{"compound": "V₄GeC₂", "space_group": "#63", "method": "r2SCAN", "V 3d orbital occupancy per atom": 3.9, "vanadium 3d band centre (filled states only, Fermi level at zero) [eV]": -2.70, "Ge 4s orbital occupancy per atom": 1.4, "germanium 4s band centre (filled states only, Fermi level at zero) [eV]": -9.90, "Ge 4p orbital occupancy per atom": 3.1, "germanium 4p band centre (filled states only, Fermi level at zero) [eV]": -3.94}